Calculated properties

Hf substituting for Ti (6-fold site) in Ti5CuSb2 (space group I4/mcm) (5% Hf) was studied in HSE, where its mean density of states in a window of roughly ±0.4 eV centred on E_F equals 0.696 states/eV per atom.

Within GGA-PBEsol, a neutral V_Sr center (site 3 of 4) in tetragonal Sr3Mg2 (space group P4/mmm, tetragonal) (40-atom cell) is found to have a mean density of states in a window of roughly ±0.4 eV centred on E_F of 1.043 states/eV per atom.